Relaxed structures from a DFT study of the reaction Ga(CH3)3(g) → Ga(CH3)2* + CH3* (dissociative adsorption; Ga(CH3)2 goes to the As atom and CH3 to the Ga atom) at two bonded surface atoms (bare Ga and bare As) on clean GaAs(110), strained by −1.5% in its plane

They can include metastable forms and reference structures, such as a clean host or a free molecule. Learned potentials proposed many of the starting structures, and made any amorphous part.

A slab (As30Ga30H12), relaxed in r2SCAN+rVV10 with the first 24 atoms held:
72
Lattice="11.8009 0 0 0 11.126 0 0 0 27.5" pbc="T T F"
H 0 0.891 6
H 3.934 0.891 6
H 7.867 0.891 6
H 1.967 3.304 6.033
H 5.9 3.304 6.033
H 9.834 3.304 6.033
H 0 6.454 6
H 3.934 6.454 6
H 7.867 6.454 6
H 1.967 8.867 6.033
H 5.9 8.867 6.033
H 9.834 8.867 6.033
Ga 0 0 7.293
Ga 3.934 0 7.293
Ga 7.867 0 7.293
As 1.967 4.172 7.293
As 5.9 4.172 7.293
As 9.834 4.172 7.293
Ga 0 5.563 7.293
Ga 3.934 5.563 7.293
Ga 7.867 5.563 7.293
As 1.967 9.735 7.293
As 5.9 9.735 7.293
As 9.834 9.735 7.293
As 0.003 1.302 9.316
As 3.933 1.303 9.316
As 7.867 1.305 9.312
Ga 1.967 2.716 9.269
Ga 5.899 2.715 9.268
Ga 9.836 2.713 9.266
As 0.001 6.867 9.315
As 3.934 6.865 9.316
As 7.866 6.867 9.314
Ga 1.968 8.277 9.267
Ga 5.9 8.278 9.268
Ga 9.834 8.277 9.268
As 1.967 4.061 11.318
As 5.9 4.061 11.315
As 9.835 4.059 11.313
Ga -0.001 5.482 11.297
Ga 3.933 5.484 11.302
Ga 7.869 5.48 11.295
As 1.968 9.622 11.316
As 5.901 9.627 11.314
As 9.835 9.625 11.315
Ga 0.001 11.045 11.299
Ga 3.933 11.046 11.3
Ga 7.869 11.048 11.295
As 0 1.309 13.309
As 3.931 1.311 13.309
As 7.866 1.312 13.305
As -0.001 6.873 13.305
As 3.933 6.873 13.31
As 7.866 6.874 13.304
Ga 1.965 2.736 13.407
Ga 5.899 2.736 13.402
Ga 9.833 2.734 13.4
Ga 1.965 8.297 13.402
Ga 5.899 8.3 13.399
Ga 9.832 8.297 13.4
Ga 0.005 5.086 14.912
Ga 3.937 5.086 14.916
Ga 7.872 5.081 14.902
Ga 0.002 10.646 14.913
Ga 3.935 10.646 14.91
Ga 7.869 10.644 14.905
As 1.969 3.884 15.591
As 5.904 3.886 15.586
As 9.837 3.886 15.585
As 1.968 9.446 15.589
As 5.902 9.446 15.586
As 9.834 9.447 15.588

A slab (As30C3Ga31H21), relaxed in r2SCAN+rVV10 with the first 24 atoms held:
85
Lattice="11.8009 0 0 0 11.126 0 0 0 27.5" pbc="T T F"
H 0 0.891 6
H 3.934 0.891 6
H 7.867 0.891 6
H 1.967 3.304 6.033
H 5.9 3.304 6.033
H 9.834 3.304 6.033
H 0 6.454 6
H 3.934 6.454 6
H 7.867 6.454 6
H 1.967 8.867 6.033
H 5.9 8.867 6.033
H 9.834 8.867 6.033
Ga 0 0 7.293
Ga 3.934 0 7.293
Ga 7.867 0 7.293
As 1.967 4.172 7.293
As 5.9 4.172 7.293
As 9.834 4.172 7.293
Ga 0 5.563 7.293
Ga 3.934 5.563 7.293
Ga 7.867 5.563 7.293
As 1.967 9.735 7.293
As 5.9 9.735 7.293
As 9.834 9.735 7.293
As 0 1.301 9.316
As 3.933 1.301 9.316
As 7.867 1.304 9.316
Ga 1.967 2.712 9.265
Ga 5.9 2.713 9.267
Ga 9.835 2.713 9.267
As -0.001 6.868 9.313
As 3.935 6.868 9.313
As 7.867 6.866 9.314
Ga 1.967 8.28 9.269
Ga 5.902 8.281 9.271
Ga 9.832 8.281 9.271
As 1.967 4.064 11.312
As 5.903 4.056 11.317
As 9.832 4.056 11.317
Ga 3.94 5.479 11.293
Ga 7.867 5.482 11.297
Ga 11.795 5.479 11.293
As 1.967 9.623 11.316
As 5.904 9.63 11.318
As 9.83 9.63 11.318
Ga 0 11.043 11.3
Ga 3.934 11.043 11.3
Ga 7.867 11.056 11.306
As 3.938 1.286 13.314
As 7.867 1.311 13.329
As 11.796 1.286 13.314
As 3.938 6.892 13.285
As 7.867 6.886 13.295
As 11.796 6.892 13.285
Ga 1.967 2.7 13.367
Ga 5.891 2.729 13.404
Ga 9.843 2.729 13.404
Ga 1.967 8.313 13.413
Ga 5.905 8.319 13.412
Ga 9.829 8.319 13.413
Ga 4.005 5.137 14.905
Ga 7.867 5.106 14.896
Ga 11.73 5.137 14.905
Ga 7.867 10.643 14.938
Ga 3.936 10.699 15.034
Ga 11.798 10.699 15.035
As 1.967 3.999 15.485
As 5.918 3.892 15.599
As 9.816 3.892 15.599
As 1.967 9.424 15.578
As 5.907 9.438 15.604
As 9.828 9.438 15.604
H 0.107 1.431 16.202
H 3.826 1.43 16.203
C 0.318 1.319 17.278
C 3.615 1.32 17.278
H 0.523 0.277 17.538
H 3.412 0.277 17.539
Ga 1.967 2.403 17.629
H 4.517 1.646 17.798
H 11.217 1.644 17.798
H 1.082 4.388 19.004
H 2.854 4.383 19.01
C 1.966 3.75 19.06
H 1.961 3.255 20.034

A slab (As30C3Ga31H21), relaxed in r2SCAN+rVV10 with the first 24 atoms held:
85
Lattice="11.8009 0 0 0 11.126 0 0 0 27.5" pbc="T T F"
H 0 0.891 6
H 3.934 0.891 6
H 7.867 0.891 6
H 1.967 3.304 6.033
H 5.9 3.304 6.033
H 9.834 3.304 6.033
H 0 6.454 6
H 3.934 6.454 6
H 7.867 6.454 6
H 1.967 8.867 6.033
H 5.9 8.867 6.033
H 9.834 8.867 6.033
Ga 0 0 7.293
Ga 3.934 0 7.293
Ga 7.867 0 7.293
As 1.967 4.172 7.293
As 5.9 4.172 7.293
As 9.834 4.172 7.293
Ga 0 5.563 7.293
Ga 3.934 5.563 7.293
Ga 7.867 5.563 7.293
As 1.967 9.735 7.293
As 5.9 9.735 7.293
As 9.834 9.735 7.293
As 0 1.301 9.317
As 3.934 1.301 9.315
As 7.867 1.304 9.316
Ga 1.967 2.712 9.265
Ga 5.9 2.713 9.266
Ga 9.835 2.713 9.267
As -0.001 6.867 9.313
As 3.935 6.868 9.313
As 7.868 6.866 9.314
Ga 1.967 8.28 9.269
Ga 5.903 8.281 9.272
Ga 9.832 8.281 9.271
As 1.968 4.063 11.312
As 5.903 4.056 11.317
As 9.832 4.056 11.318
Ga 3.94 5.48 11.293
Ga 7.867 5.482 11.298
Ga 11.795 5.478 11.293
As 1.967 9.622 11.316
As 5.904 9.629 11.318
As 9.83 9.63 11.318
Ga 0 11.043 11.301
Ga 3.934 11.042 11.298
Ga 7.867 11.055 11.306
As 3.939 1.282 13.31
As 7.867 1.31 13.328
As 11.797 1.287 13.314
As 3.938 6.892 13.286
As 7.867 6.886 13.296
As 11.797 6.891 13.285
Ga 1.97 2.698 13.366
Ga 5.89 2.727 13.402
Ga 9.843 2.728 13.404
Ga 1.967 8.313 13.413
Ga 5.905 8.32 13.415
Ga 9.83 8.317 13.412
Ga 4.003 5.135 14.904
Ga 7.866 5.104 14.896
Ga 11.728 5.136 14.904
Ga 7.869 10.642 14.938
Ga 0.001 10.693 15.027
Ga 3.937 10.707 15.046
As 1.965 3.998 15.485
As 5.917 3.889 15.598
As 9.816 3.891 15.6
As 1.968 9.422 15.578
As 5.908 9.44 15.606
As 9.83 9.437 15.603
H 0.072 1.417 16.223
H 3.773 1.418 16.16
C 3.604 1.302 17.243
C 0.307 1.326 17.296
H 3.391 0.264 17.513
H 0.494 0.284 17.571
Ga 1.965 2.398 17.622
H 4.523 1.623 17.734
H 11.22 1.674 17.826
H 1.134 4.387 19.026
H 2.905 4.352 19.004
C 2.007 3.734 19.062
H 2.01 3.231 20.033

A slab (As30C3Ga31H21), relaxed in r2SCAN+rVV10 with the first 24 atoms held:
85
Lattice="11.8009 0 0 0 11.126 0 0 0 27.5" pbc="T T F"
H 0 0.891 6
H 3.934 0.891 6
H 7.867 0.891 6
H 1.967 3.304 6.033
H 5.9 3.304 6.033
H 9.834 3.304 6.033
H 0 6.454 6
H 3.934 6.454 6
H 7.867 6.454 6
H 1.967 8.867 6.033
H 5.9 8.867 6.033
H 9.834 8.867 6.033
Ga 0 0 7.293
Ga 3.934 0 7.293
Ga 7.867 0 7.293
As 1.967 4.172 7.293
As 5.9 4.172 7.293
As 9.834 4.172 7.293
Ga 0 5.563 7.293
Ga 3.934 5.563 7.293
Ga 7.867 5.563 7.293
As 1.967 9.735 7.293
As 5.9 9.735 7.293
As 9.834 9.735 7.293
As -0.001 1.303 9.314
As 3.934 1.303 9.314
As 7.867 1.304 9.314
Ga 1.967 2.716 9.266
Ga 5.901 2.717 9.269
Ga 9.834 2.717 9.269
As 0.001 6.865 9.316
As 3.933 6.865 9.316
As 7.867 6.866 9.314
Ga 1.967 8.278 9.27
Ga 5.9 8.276 9.267
Ga 9.835 8.276 9.267
As 1.967 4.07 11.308
As 5.902 4.067 11.316
As 9.833 4.067 11.315
Ga 3.937 5.489 11.307
Ga 7.867 5.49 11.303
Ga 11.798 5.49 11.307
As 1.966 9.621 11.32
As 5.903 9.615 11.317
As 9.831 9.617 11.317
Ga 3.938 11.036 11.291
Ga 7.867 11.042 11.295
Ga 11.797 11.038 11.293
As 3.952 1.306 13.292
As 7.869 1.312 13.296
As 11.789 1.31 13.294
As 0 6.874 13.318
As 3.93 6.871 13.318
As 7.865 6.872 13.32
Ga 1.973 2.697 13.353
Ga 5.909 2.742 13.4
Ga 9.827 2.742 13.399
Ga 1.967 8.303 13.416
Ga 5.897 8.297 13.412
Ga 9.834 8.299 13.412
Ga 7.858 5.081 14.926
Ga 3.944 10.658 14.908
Ga 7.871 10.655 14.905
Ga 11.796 10.659 14.908
Ga 3.931 5.11 14.966
Ga 11.785 5.102 14.951
As 1.956 3.842 15.528
As 5.896 3.87 15.59
As 9.823 3.871 15.589
As 1.969 9.481 15.593
As 5.907 9.46 15.595
As 9.835 9.457 15.595
H 3.835 7.063 16.5
H 0.332 6.974 16.577
C 3.778 6.571 17.48
C 0.395 6.479 17.555
H 11.331 5.827 17.699
H 4.697 6.009 17.658
Ga 2.118 5.564 17.892
H 3.777 7.415 18.181
H 0.297 7.301 18.273
H 3.102 3.48 19.015
H 1.333 3.45 19.118
C 2.214 4.091 19.179
H 2.268 4.494 20.195
